First-principles data

## Si(100)-(2×1)-H phase with all dimers doubly occupied as H–Si–Si–H, band of the Si-H stretch of SiH bonded to three Si (5 modes per cell) at the reacting site before the step Si-H* + Ir(acac)3 → Si-Ir(acac)2* + Hacac, in-plane cell area of 1.2 nm²
r2SCAN+rVV10 results
average length of the stretching bonds: 1.493 Å
interatomic force constant along the bond axis, from the Cartesian Hessian: 16.1 eV/Å²

## SiO2(101) (α-cristobalite, 4.9 single silanols/nm²), band of the Si-O stretch of OH bonded to Si (mixed with the motion of the slab's own bonds; bend of OH bonded to Si; the lower in wavenumber of 2 such; one mode per cell) at the reacting site after the step O-HfI3* + H → O-HfI2* + HI (earlier: HfI4 binds at O-H and loses I as HI), in-plane cell area of 1.6 nm²
r2SCAN+rVV10 results
remark: the product may have lower forms
average length of the stretching bonds: 1.640 Å
interatomic force constant along the bond axis, from the Cartesian Hessian: 24.6 eV/Å²

## uncovered (0001) face of ruthenium, band of the C-H stretch of CH3 bonded to N (the higher in wavenumber of 2 such; 2 modes per cell) at the reacting site before the step NMe2* → MeN=CH2* + H* (earlier: NMe2 is adsorbed alone), in-plane cell area of 1.0 nm²
rev-vdW-DF2 results
average length of the stretching bonds: 1.108 Å

## mixed adlayer of H2S, SH and H on sphalerite-structure ZnS(110), formed by adsorbing one molecule per top-layer Zn and dissociating a third of the molecules, band of the less bonded S-H stretch of hydrogen-bonded SH2 bonded to Zn (the higher in wavenumber of 2 such; one mode per cell) at the reacting site after the step S-H* + SiMe3(NMe2) → S-SiMe3* + HNMe2, in-plane cell area of 1.2 nm²
r2SCAN+rVV10 results
remark: the product may have lower forms
average length of the stretching bonds: 1.356 Å
interatomic force constant along the bond axis, from the Cartesian Hessian: 22.5 eV/Å²
HB length (H...S): 2.53 Å